First-principles data

With harmonic transition-state theory on r²SCAN+rVV10//rev-vdW-DF2, we obtain for the bond scission of adsorbed CH3CH that gives CH2CH* and H* on iridium (111) (remark: the same calculation in rev-vdW-DF2 missed its lab check on barriers) a log10 of the forward rate constant in s⁻¹ (200 °C) of 10.7, a log10 of the forward rate constant in s⁻¹ (300 °C) of 11.1, a log10 of the forward rate constant in s⁻¹ (400 °C) of 11.4 and a log10 of the backward rate constant in s⁻¹ (300 °C, per site at unit coverages) of 7.3.
With harmonic transition-state theory on r²SCAN+rVV10//rev-vdW-DF2, we obtain for the reaction CH3C(O)CC(CH3)O* → CH3CCC(CH3)O* + O* on Mo(110) (remark: the same calculation in rev-vdW-DF2 missed its lab check on barriers) a log10 of the forward rate constant in s⁻¹ (200 °C) of 10.7, a log10 of the forward rate constant in s⁻¹ (300 °C) of 11.1, a log10 of the forward rate constant in s⁻¹ (400 °C) of 11.3 and a log10 of the backward rate constant in s⁻¹ (300 °C, per site at unit coverages) of -5.8.
With harmonic transition-state theory on r²SCAN+rVV10//rev-vdW-DF2, we obtain for the bond scission of adsorbed AlH2 that gives AlH* and H* on ruthenium (0001) (remark: the same calculation in rev-vdW-DF2 missed its lab check on barriers) a log10 of the forward rate constant in s⁻¹ (200 °C) of 13.0, a log10 of the forward rate constant in s⁻¹ (300 °C) of 13.1, a log10 of the forward rate constant in s⁻¹ (400 °C) of 13.1 and a log10 of the backward rate constant in s⁻¹ (300 °C, per site at unit coverages) of 12.0.
Calculations on the reaction H2* → 2 H* on Rh(111) precovered with 9.9 O per nm² (1.01 nm² cell) with harmonic transition-state theory on rev-vdW-DF2 (remark: this method missed its lab check on clean surfaces' barriers; the layer rearranges into a higher form than its reference, and a lower one may exist; the search may have missed a lower arrangement of the layer; getting through the layer probably has a higher barrier) yield a log10 of the forward rate constant in s⁻¹ (200 °C) of 6.4, a log10 of the forward rate constant in s⁻¹ (300 °C) of 7.0, a log10 of the forward rate constant in s⁻¹ (400 °C) of 7.5, a log10 of the backward rate constant in s⁻¹ (300 °C, per site at unit coverages) of 9.8 and a log10 of the reaction probability per collision from the gas (300 °C, if the layer doesn't block it) of -4.8.
With harmonic transition-state theory on r²SCAN+rVV10//rev-vdW-DF2, we obtain for MoO2(NH)Br* dissociation to MoO2Br* + NH* on β-Mo2N(001) (Mo/N termination) (remark: the same calculation in rev-vdW-DF2 missed its lab check on barriers; the program warned about an electronic state) a log10 of the forward rate constant in s⁻¹ (200 °C) of 0.4, a log10 of the forward rate constant in s⁻¹ (300 °C) of 2.7 and a log10 of the forward rate constant in s⁻¹ (400 °C) of 4.4.
With harmonic transition-state theory on optB88-vdW//rev-vdW-DF2, we obtain for the bond scission of adsorbed CH3C(O)O that gives CH3CO* and O* on copper (111) (remark: the same calculation in rev-vdW-DF2 missed its lab check on barriers) a log10 of the forward rate constant in s⁻¹ (200 °C) of -6.7, a log10 of the forward rate constant in s⁻¹ (300 °C) of -3.4, a log10 of the forward rate constant in s⁻¹ (400 °C) of -1.1 and a log10 of the backward rate constant in s⁻¹ (300 °C, per site at unit coverages) of 10.2.
Calculations on SiH2Cl(ads) → SiH2(ads) + Cl(ads) on CoSi(100) with mixed Co/Si termination with harmonic transition-state theory on rev-vdW-DF2 (remark: this method missed its lab check on barriers) yield a log10 of the forward rate constant in s⁻¹ (200 °C) of 11.6, a log10 of the forward rate constant in s⁻¹ (300 °C) of 11.8, a log10 of the forward rate constant in s⁻¹ (400 °C) of 12.0 and a log10 of the backward rate constant in s⁻¹ (300 °C, per site at unit coverages) of 12.9.
Calculations on the reaction SiCl* + H* → HCl* + Si* on Mo/Si-terminated tetragonal MoSi2(110) with harmonic transition-state theory on RPBE//rev-vdW-DF2 (remark: only an estimate, as no saddle converged) yield a log10 of the forward rate constant in s⁻¹ (200 °C, per site at unit coverages) of 0.2, a log10 of the forward rate constant in s⁻¹ (300 °C, per site at unit coverages) of 2.4, a log10 of the forward rate constant in s⁻¹ (400 °C, per site at unit coverages) of 4.0 and a log10 of the backward rate constant in s⁻¹ (300 °C, per site at unit coverages) of 10.8.
Calculations on COOH(ads) → CO(ads) + OH(ads) on mixed-terminated (Al/Ir) IrAl(110) with harmonic transition-state theory on optB88-vdW//rev-vdW-DF2 (remark: the same calculation in rev-vdW-DF2 missed its lab check on barriers) yield a log10 of the forward rate constant in s⁻¹ (200 °C) of 5.1, a log10 of the forward rate constant in s⁻¹ (300 °C) of 6.5, a log10 of the forward rate constant in s⁻¹ (400 °C) of 7.5 and a log10 of the backward rate constant in s⁻¹ (300 °C, per site at unit coverages) of -2.6.
Calculations on the reaction CO2* → CO* + O* on Al/Ni-terminated NiAl(110) precovered with 4.3 CO per nm² (0.94 nm² cell) with harmonic transition-state theory on r²SCAN+rVV10//rev-vdW-DF2 (remark: the same calculation in rev-vdW-DF2 missed its lab check on clean surfaces' barriers; the saddle is mainly another motion than the bond's breaking) yield a log10 of the forward rate constant in s⁻¹ (200 °C) of 7.4, a log10 of the forward rate constant in s⁻¹ (300 °C) of 8.3, a log10 of the forward rate constant in s⁻¹ (400 °C) of 9.0 and a log10 of the backward rate constant in s⁻¹ (300 °C, per site at unit coverages) of -1.6.